[HSE03] RbLiHgF6 (P312): minimum optical phonon frequency ω_min at the Γ point (imaginary modes negative) = -525.9 1/cm
[rVV10] WReS3Te (P3m1), +3.38% [0001]/[1-100] shear strain: minimum optical phonon frequency ω_min at the Γ point (imaginary modes negative) = 15.78 1/cm
[HSE06] HfTiCN (R3m), pressurized to 7.5 GPa: minimum optical phonon frequency ω_min at the Γ point (imaginary modes negative) = 192.3 1/cm
[PBEsol] NbAu2Zn3 (P4/mmm): minimum optical phonon frequency ω_min at the Γ point (imaginary modes negative) = 48.91 1/cm
[HSE06] manganese distannide (P4/mmm) (remark: not the ground state): minimum optical phonon frequency ω_min at the Γ point (imaginary modes negative) = 29.16 1/cm
[PBEsol] ScNi4Al (Cmmm): minimum optical phonon frequency ω_min at the Γ point (imaginary modes negative) = 87.86 1/cm
[PET-OMat-S (machine-learned potential)] Ni5Li (P4/mmm): minimum optical phonon frequency ω_min at the Γ point (imaginary modes negative) = 86.27 1/cm
[MACE-MPA-0 (machine-learned potential)] MgLa3Y2 (P4/mmm): minimum optical phonon frequency ω_min at the Γ point (imaginary modes negative) = 50.19 1/cm
[PBEsol] ordered Cd0.75Hg0.25S (R3m): minimum optical phonon frequency ω_min at the Γ point (imaginary modes negative) = 24.91 1/cm, phonon thermal conductivity perpendicular to the c-axis at 300 K = 3.664 W m-1 K-1
[PET-OMAD-S+D3(BJ) (machine-learned potential)] CdHgZn2Se4 (P3m1): minimum optical phonon frequency ω_min at the Γ point (imaginary modes negative) = 19.10 1/cm
[LDA] L12 Pt3Cd, +0.8% equibiaxial strain in (001): minimum optical phonon frequency ω_min at the Γ point (imaginary modes negative) = 115.3 1/cm
[PBEsol] ordered AlP0.5Sb0.5 (R3m), -1.5% equibiaxial strain in (10-10): minimum optical phonon frequency ω_min at the Γ point (imaginary modes negative) = 62.98 1/cm, lattice thermal conductivity at 300 K, averaged over x, y and z = 28.46 W m-1 K-1, phonon thermal conductivity perpendicular to the c-axis at 300 K = 31.08 W m-1 K-1, lattice thermal conductivity parallel to c (300 K) = 23.20 W m-1 K-1, orientation-averaged phonon thermal conductivity at 300 K for isotopically pure material = 28.90 W m-1 K-1